First-principles data

NbW2S4Se2 (space group Cm), I substituting for S (site 3 of 4), 1 in 12 | r2SCAN+D3(BJ) | length of lattice vector a: 12.84 Å | b: 3.289 Å | c: 9.943 Å | avg. dopant–NN distance (3 neighbors): 2.714 Å | relative change in mean atomic volume: 3.965 %
Ag3PS4 (silver orthothiophosphate) (space group No. 31), (100) surface plane, film 3.8 angstroms in thickness | PBE+D3(BJ) | ionization potential: 5.25 eV
NaScNCl (space group R3m, #160), neutral antisite Sc on the Na sublattice, 52-atom supercell, referenced to the pure elements | AM05 (remark: doubtful: it includes the strain energy of another functional's geometry) | defect formation energy: 0.34 eV
GaSe (gallium monoselenide) (space group No. 194) | r2SCAN meta-GGA | electronic DOS in a window of about ±0.4 eV centered on the Fermi energy: 0.278 states/eV per atom